Calculated properties

- clean Ru(0001) surface, surface Ru atom (bonded to 9 Ru, and to Si of the adsorbate; level with the adsorbate-free surface's top heavy atom; one of 2 alike) beside intact adsorbed SiH2, surface coverage 0.99 nm⁻²: r2SCAN on r2SCAN+rVV10 geometries (remark: partly dissociated, with a bond stretched by over 18%; at best metastable, as a reacted form is lower) initial-state Bader charge of Ru (no core hole) -0.24 e, Bader charge of Ru with the core hole (hole charge included) -0.51 e